Task: estimate the r2SCAN result for F9Rb5Th in Cmc21.
Answer: Rb 4p orbital occupancy per atom 6.0, DOS-weighted average of E − E_VBM over occupied Rb 4p states -7.41 eV, Th 6d orbital occupancy per atom 1.2, DOS-weighted average of E − E_VBM over occupied Th 6d states -2.24 eV, Th 5f orbital occupancy per atom 0.6 and DOS-weighted average of E − E_VBM over occupied Th 5f states -1.49 eV

Q: What does r²SCAN+U+rVV10 give for WSCl4 (tungsten sulfide tetrachloride) in P-1?
A: The valence-band separation E_v1 − E_v2 is 0.00 eV.

Q: What does r2SCAN give for Ca6InMg in I4/mmm?
A: The heat of formation is -0.2 eV/atom.

Q: What does r2SCAN give for HfTi2N4 in Cmcm?
A: The compression modulus is 266 GPa.

Task: estimate the r2SCAN result for C6Cs in P63/mmc.
Answer: heat of formation -0.1 eV/atom

Task: estimate the r2SCAN result for NaMoO3(IO3) in P21.
Answer: shortest Mo–O distance 1.71 Å, shortest I–O distance 1.78 Å and shortest Na–O distance 2.22 Å

Task: estimate the r2SCAN result for AgBa3Cu17P6 in C2/m.
Answer: average QTAIM charge of Ba 1.36 e, average QTAIM charge of Cu 0.10 e, average QTAIM charge of Ag -0.16 e and average QTAIM charge of P -0.94 e

Task: estimate the r2SCAN result for Pt2SbY5 in I4/mcm.
Answer: average volume of yttrium atoms by Bader partitioning 18.2 Å³, average volume of platinum atoms by Bader partitioning 34.3 Å³ and average volume of antimony atoms by Bader partitioning 43.6 Å³

Q: What does r²SCAN+rVV10 give for HgK2SnTe4 in I-42m?
A: The average volume per atom is 34 Å³ per atom.

Task: estimate the r2SCAN result for YTi2Pt9 in P4/mmm.
Answer: shortest Ti–Pt distance 2.71 Å, shortest Pt–Pt distance 2.75 Å and shortest Y–Pt distance 2.82 Å

Task: estimate the r2SCAN result for Y2RuZn in Fm-3m.
Answer: DOS at the Fermi level 0.60 per eV per atom

Q: What does r²SCAN+U give for CsF9Pu3 in P-6m2?
A: The F 2p orbital occupancy per atom is 5.5 and the DOS-weighted average of E − E_VBM over occupied F 2p states is -6.35 eV.

Q: What does r2SCAN give for GeIn2La in P4/mmm?
A: The width of the photon-energy range with hyperbolic dispersion is 0.00 eV and the average imaginary part of the interband relative permittivity (800–2500 nm) is 45.

Task: estimate the HSE06 result for Sb3Se6Y in P21/m.
Answer: calculated E_g (direct) 1.07 eV, calculated SOC-corrected band gap 0.95 eV and calculated SOC-corrected minimum direct gap 1.01 eV

Task: estimate the r2SCAN result for Ge4Li4Pr3 in Immm.
Answer: DOS at the Fermi level 0.24 per eV per atom

Task: estimate the r²SCAN+U result for CaEuFeNbO6 in F-43m.
Answer: Eu 5d orbital occupancy per atom 0.8, occupied Eu 5d band center relative to the Fermi level -5.13 eV, Eu 4f orbital occupancy per atom 6.6, occupied Eu 4f band center relative to the Fermi level -0.14 eV, Fe 3d orbital occupancy per atom 5.7 and occupied Fe 3d band center relative to the Fermi level -7.24 eV

Q: What does r²SCAN+rVV10 give for Tl2SnSeS in P21/m?
A: The m_e* is 0.34 m₀.

Q: What does r2SCAN give for DyPt2Si in Pnma?
A: The shortest Pt–Si distance is 2.47 Å and the shortest Dy–Si distance is 2.96 Å.

Q: What does r2SCAN give for InPu in P4/mmm?
A: The R(450 nm) is 56 %, the R(550 nm) is 58 %, the R(633 nm) is 58 % and the R(650 nm) is 58 %.

Q: What does r²SCAN+U+rVV10 give for Cl4CrTl2 in I4/mmm?
A: The heat of formation is -1.2 eV/atom.

Q: What does HSE06 give for ordered SnSe0.5S1.5 in P-1?
A: The calculated E_g (direct) is 1.70 eV, the calculated SOC-corrected band gap is 1.57 eV and the calculated SOC-corrected minimum direct gap is 1.66 eV.

Task: estimate the r²SCAN+rVV10 result for CsNp3Rb2S8 in R3m.
Answer: energy above the hull (EAH) 108 meV atom⁻¹, cohesive energy of the solid 4.60 eV/atom, crystal density 4.56 g/cm^3 and formation enthalpy with spin-orbit coupling -1.613 eV/atom

Q: What does r²SCAN+rVV10 shifted to the HSE06 gap give for Na3SbTb2Te6 in C2/m (remark: 4f levels left out)?
A: The calculated absorption onset relative to the band gap is 0.13 eV, the direct absorption onset at α = 10 μm⁻¹ is 2.46 eV, the α at 589 nm (direct transitions only) is 0.00 per μm and the ideal solar cell efficiency for a 0.5 μm thick absorber with direct absorption only is 13.6 %.

Q: What does r2SCAN give for In3Tm5 in P63/mcm?
A: The wavelength of the dip in reflectivity is 690 nm and the reflectivity at the dip is 54 %.